Calculated properties

Crystal	Space group	Case	Functional	Remark	Result
fluorinated monoclinic HfO₂(1̄11) surface at a F coverage of 18.3 nm⁻²	-	reaction Hf* + 4 F* + 2 Zn(C2H5)2(g) → Hf vacancy + HfF2(C2H5)2(g) + 2 ZnF(C2H5)(g) at a top Hf atom (originally bonded to already come out onto the surface, 6.3 Å from its site, and has 6 F), reconstructed surface, 1.31 nm² cell	r2SCAN+rVV10	this method missed its lab check on which materials etch; the surface has many rebuilt forms, and lower ones may exist; the surface is metastable, as it has a lower form	overall reaction energy per removed atom 5.07 eV
a-InGaZnO₄ obtained at a quenching rate of 3 K ps⁻¹	-	In atom (bonded to 5 O; 2.78 Å from the defect) at an O vacancy (charge +2; the missing O was bonded to 2 In, 1 Ga and 1 Zn; nearest metals Zn at 2.0 Å, In at 2.4 Å, Ga at 2.6 Å, In at 2.8 Å and Zn at 3.2 Å)	LAK on r2SCAN geometries	such values missed their lab check, which had only other elements; a learned potential made the glass; the sign means little, as η is near 1	¹¹⁵In quadrupole coupling C_Q (eQV_zz/h) -252 MHz
AlB2-type ZrB2	P6/mmm	r2SCAN structure	LAK	-	Fermi velocity averaged over the Fermi surface 9.77 ×10⁵ m/s
reaction Ir(MeCp)(cod)* + O* → Ir(cyclo[C(CH2)CHCHCHCH])(cod)* + OH* on Ir(211)	-	cod: 1,5-cyclooctadiene	optB88-vdW//rev-vdW-DF2	the same calculation in rev-vdW-DF2 missed its lab check	activation energy Ea (reference: reactants adsorbed separately) 1.56 eV
SiI₂CH₂CHCH₂* → CH₂CHCH₂* + SiI₂* over the Si-terminated (011) facet of IrSi (b < a < c)	-	-	optB88-vdW//rev-vdW-DF2	the same calculation in rev-vdW-DF2 missed its lab check	energy barrier for the surface reaction from the adsorbed initial state 1.35 eV
the reaction PFO* → PO* + F* on Ru(0001)	-	-	rev-vdW-DF2	-	breaking P-F bond distance at the TS 2.26 Å; abs(ν_imag) at the TS, rigid slab 183 cm-1; q_ads(TS), net Bader charge -0.58 e; ZPE correction to the forward barrier -0.04 eV
A-lanthanum sesquioxide	-	molybdenum-for-lanthanum substitution (Mo_{La})	DD-RSH-CAM	a charge may not be stable	lowest stable defect charge state -3 e
bare TiN(100)	-	reaction IiPr → C9H15N2* + H* (by C-H scission, with the H going to the surface's N; IiPr = 1,3-diisopropylimidazol-2-ylidene), 1.16 nm² cell	optB88-vdW//r2SCAN+rVV10	not checked against measurements	adsorbed-product state energy with respect to the isolated reactants -0.85 eV